{"compound": "YInSe3 (yttrium indium selenide)", "space_group": "#8", "method": "mBJ", "calculated E_gap [eV]": 1.40}